Calculated properties

compound	space group	system	theory	remark	electron-phonon resistivity at 300 K [μΩ cm]
La<sub>2</sub>CuO<sub>2</sub>	I4/mmm, No. 139	on the lattice of La2ZnO2	r2SCAN	doubtful	70.1
BaLaCu4	P6/mmm	-	PBEsol	-	30.3
BaCaZn	P4/mmm, No. 123	-	PBEsol	-	33.2
ZrTaB4	P6/mmm	1 + 1 superlattice	PBEsol	-	5.7
Si<sub>3</sub>C	P-4m2, No. 115	-0.8% biaxial strain in the (001) plane	PBEsol	-	61.5
NaBaTa<sub>2</sub>O<sub>6</sub>	P4/mmm, No. 123	-	PBEsol	-	12.5
Ti<sub>2</sub>Ru<sub>5</sub>Ir	Amm2, No. 38	-	PBEsol	-	47.6
Ir<sub>2</sub>Rh<sub>3</sub>Al<sub>5</sub>	P4/mmm, No. 123	-	r2SCAN	-	5.5
Ti3NbCN3	Pmm2	-	r2SCAN	-	25.2
NiMoP<sub>2</sub>	P6<sub>3</sub>/mmc, No. 194	-	r2SCAN	-	21.8
Sc<sub>2</sub>Ru<sub>3</sub>Ga	Cmmm, No. 65	on the lattice of Sc2Ru3Sn	PBEsol	-	23.0
MAX-phase Ti<sub>2</sub>GaN	-	-	PBEsol	-	20.4
PtPdAgIn	Pmmm	-	PBEsol	-	7.7
ZrMo<sub>4</sub>VN<sub>6</sub>	R3, No. 146	on the lattice of ZrNb4VN6	r2SCAN	-	72.4
Nb<sub>3</sub>VSi<sub>2</sub>C<sub>2</sub>	P3m1, No. 156	-	r2SCAN	-	23.1
SrAuNiZn	R3m, No. 160	-	PBEsol	doubtful	38.3
Pt<sub>3</sub>Ni<sub>3</sub>Ge<sub>2</sub>Si	P-62m, No. 189	-	r2SCAN	-	23.5
Sc<sub>2</sub>SnTe	R3m, No. 160	-	r2SCAN	doubtful	42.2
TiVAl<sub>6</sub>	P4/mmm, No. 123	-	r2SCAN	-	19.4
HfNi2P2	P-3m1	on the lattice of TaNi2P2	r2SCAN	-	20.2
ZrNbAlC	P-3m1, No. 164	-	PBEsol	-	34.4
Ru<sub>3</sub>Mo<sub>3</sub>Al<sub>2</sub>	R32, No. 155	-	r2SCAN	-	47.8
GeSi<sub>2</sub>C<sub>2</sub>Sn	P3m1, No. 156	+5.4% shear strain between [1-100] and [11-20]	r2SCAN	-	42.4
Ta<sub>4</sub>ON	I-4m2, No. 119	on the lattice of Ta4CN	PBEsol	-	30.3
SrLaAg<sub>2</sub>P<sub>2</sub>	P-3m1, No. 164	-	r2SCAN	-	77.6
Ta<sub>5</sub>NbCN<sub>2</sub>	P3m1, No. 156	-	PBEsol	-	22.7
Ti<sub>3</sub>Al<sub>5</sub>	P4/mmm, No. 123	-	PBEsol	-	36.1
CaAg<sub>5</sub>Mg	I-4m2, No. 119	-	PBEsol	-	7.1
ScPt<sub>6</sub>Cu	P4/mmm, No. 123	-	r2SCAN	-	16.7
molybdenum mononitride (MoN)	P6<sub>3</sub>/mmc, No. 194	at 4.5 GPa	PBEsol	-	13.8
MgPt<sub>2</sub>In	P4/mmm, No. 123	-	PBEsol	-	3.7
AgAuSn	F-43m, No. 216	-	PBEsol	-	19.3